First-principles data

formula  symmetry  method  calculated bandgap [eV]
ordered Hf$_{0.5}$Zr$_{1.5}$Bi  #65  r2SCAN  0.00